Simulation summary

GGA-PBEsol run on Ta₂Si (ditantalum silicide) (I4/mcm), under biaxial strain of -2.4% in the (110) plane finished: frequency of the lowest Γ-point optical mode (negative values denote imaginary frequencies) = 115.7 1/cm